Calculated properties

According to HSE06 ΔSCF on r²SCAN+rVV10 geometries, a Hf atom (in C6H16HfN2; bonded to 2 N, and to 3 O of the surface) of the adsorbed product of the step O-H* + O-Hf(NEtMe)3* → (O)2Hf(NEtMe)2* + HNEtMe (earlier: Hf(NEtMe)4 binds at O-H and loses NEtMe as HNEtMe) on hydroxylated monoclinic HfO2(-111), with 2.3 terminal OH and 2.3 bridging OH per nm² (coverage 0.76 per nm²) (remark: its lab check passed, but had no case like this; the product may have lower forms; less sure for a transition metal in a compound) has a Hf 4f7/2 core-level shift with respect to the substrate line of -0.76 eV.